Calculated properties

Compound, Symmetry, Case, observed, Theory, Remark, Result
C2Cl16Si6, "P-1, triclinic", -, -, revPBE0, -, calculated minimum direct band gap 6.846 eV
mercury sulfide, "P3m1, trigonal", -, "HgS (red HgS, P3121): band gap = 2.1 eV", HSE, -, calculated minimum direct band gap 0.369 eV
Cs2SiS3, C2/m, -, -, HSE, -, calculated minimum direct band gap 4.103 eV
LiNbRhAl, F-43m, -, -, LDA, doubtful: the gap is so narrow that the bands may be crossed or inverted, calculated minimum direct band gap 0.694 eV
BaBiSe3, "P-1, triclinic", -, -, HSE, "doubtful: the k-points may have missed a band edge, or a crossing of bands", calculated minimum direct band gap 0.520 eV
C6FeGe2N6, "P-3, trigonal", -, -, RS-DDH, doubtful: the cell's symmetry or starting geometry may have kept it from a lower structure, calculated minimum direct band gap 6.218 eV
C3HClTe3, "P2_1/c, monoclinic", external pressure of 2 GPa, -, HSE06+D3(BJ), -, calculated minimum direct band gap 1.476 eV; hole effective mass (harmonic mean over directions) 1.212 m₀
Al2As2Ca, "R-3m, rhombohedral", -, -, HSE, -, calculated minimum direct band gap 1.630 eV
K2LiScBr6, I4/m, "+1.5% biaxial strain in the (001) plane, other dimensions held", -, r2SCAN0, -, calculated minimum direct band gap 5.584 eV
AgNa2S6Tl3, "C2/m, monoclinic", (001)-plane biaxial strain: +0.75%, -, mBJ, -, calculated minimum direct band gap 1.041 eV
CS14, "R-3m, rhombohedral", external pressure of 1 GPa, -, DD-RSH-CAM, -, calculated minimum direct band gap 4.425 eV
ordered GeSe0.25Te0.75, "Pm, monoclinic", +0.8% strain applied along the [100] axis, -, GW (G0W0@HSE06), -, calculated minimum direct band gap 0.478 eV